HISS run on Pt2Se3Te [P2/m, #10], As_Te, 1-in-4 replacement finished: density of electronic states g(E) within roughly 0.4 eV on either side of the Fermi level = 0.116 states/eV per atom
HSE06 run on calcium stannate (CaSnO3) [P21/c, #14] finished: a-axis length = 6.428 Å, cell parameter along the b axis = 5.512 Å, c-axis lattice parameter = 7.310 Å
HISS run on MgRh5Zn4(110) slab [P4/mmm, #123], 8.5 Å thick (remark: doubtful) finished: density of electronic states g(E) within roughly 0.2 eV on either side of the Fermi level = 0.320 states/eV per atom
r²SCAN+D3(BJ)+SOC run on Sn2Ge2SSe7 [P1, #1], Al_Ge (next to 6 Se), 1-in-4 replacement (remark: doubtful: it includes the strain energy of another functional's geometry) finished: energy of substitution = -1.4 eV
mTASK run on Cs3Ag2Cl3IBr [I-4m2] finished: conduction-band effective mass = 0.46 mₑ
PBEsol+D3(BJ) run on Al4P2BiAs [I-4] finished: atomic volume = 23 Å³ per atom
PBEsol run on Zr4ZnIn [C2/m, #12] finished: θD from elastic constants = 293.2 K
r²SCAN+SOC run on BaBi3(311) slab [Pm-3m, #221], 6.1 Å thick finished: density of electronic states g(E) within roughly 0.2 eV on either side of the Fermi level = 0.418 states/eV per atom
LDA run on Mo4S5Se2Te [Pm], sheet, 2 layers finished: conduction-band effective mass = 0.81 mₑ
HSE06 run on Hf6CuAs2 [P31m, #157] finished: density of electronic states g(E) within roughly 0.4 eV on either side of the Fermi level = 0.502 states/eV per atom
HSE06 run on CoPtNiSi3(11-20) slab [R3m, #160], 5.6 Å thick finished: theoretical bandgap = 0.0 eV
LDA run on Zn5S3Te2 [Cm, #8], neutral Te_S (site 1 of 3), 30-site supercell, all Δμ = 0 relative to the elemental phases (remark: doubtful: it includes the strain energy of another functional's geometry) finished: defect formation enthalpy ΔHf = 0.6 eV
PET-OMat-S (machine-learned potential) run on hexagonal FeGe [P6/mmm] finished: ΔEf = -0.1 eV/atom
PBEsol run on Ti2NbVPt12 [I4/mmm, #139] finished: ΔEf = -0.7 eV/atom
LDA run on TiCoPtGa [I-4m2], (100) surface, 3.9 Å film finished: theoretical bandgap = 0.0 eV
PBEsol run on TiRhCu [I4mm], neutral O interstitial, 27-atom cell, from the pure elements finished: defect formation enthalpy ΔHf = -1.5 eV